First-principles data

Crystal & Space group & System & Functional & Thickness for OD 3 at 193 nm [nm] & Film RI at 193 nm & Film extinction coefficient at 193 nm \\
\hline
B1 Mg2 & P-3m1 & gap: HSE06 & PBEsol, with independent particles & 64 & 1.51 & 1.70 \\
YCoSb2 & P4/nmm & gap: HSE06 & r²SCAN, with independent particles & 47 & 1.59 & 2.27 \\
Cr1 V5 & Cmmm & gap: HSE06 & r²SCAN, with independent particles & 52 & 0.62 & 2.24 \\
Zr3Sn4Sb2 & C2 & gap: HSE06 & r²SCAN, with independent particles & 38 & 1.07 & 2.90 \\
ScRu2B3 & Cmcm & gap: HSE06 & PBEsol, with independent particles & 54 & 1.92 & 1.97 \\